First-principles data

La2CuPtO6 [P21/m] by r²SCAN shifted to the HSE06 gap => calculated onset above band gap 0.17 eV, onset of direct absorption at 10 per μm 2.62 eV, direct absorption at 589 nm 0.00 per μm, efficiency of an ideal solar cell 0.5 μm thick by direct absorption 13.5 %
Ru₂ZrIn intermetallic [Fm3̄m], 99Ru Mössbauer spectrum by r²SCAN => isomer shift against Ru metal (Ru) -0.47 mm/s, quadrupole coupling (Ru) 0.00 mm/s
ThCr2Si2-type PrCo2Si2 [I4/mmm] by r²SCAN => energy of formation -0.67 eV per atom
NaMg2AlF8 [Cmmm] by HSE => calculated least direct gap 9.28 eV, calculated band gap with spin-orbit coupling 9.28 eV